First-principles data

When intermetallic Li2RhZn (F-43m, cubic) is calculated with DFT (r2SCAN), the mean energy for a set of vacant lattice sites is 0.99 eV.